crystal  symmetry  theory  result
orthorhombic V<sub>5</sub>Mo<sub>3</sub>  Cmmm  DFT (r2SCAN)  computed bandgap energy 0.00 eV
rhombohedral Li<sub>2</sub>AgBiF<sub>6</sub>  R3  PET-MAD-S 1.6+D3(BJ) (machine-learned potential)  G<sub>Hill</sub> 24.54 GPa; VRH-averaged elastic modulus E 62.95 GPa; elastic stiffness constant C<sub>11</sub> 91.28 GPa; elastic stiffness constant C<sub>12</sub> 40.69 GPa; elastic stiffness constant C<sub>13</sub> 25.77 GPa; elastic stiffness constant C<sub>33</sub> 73.02 GPa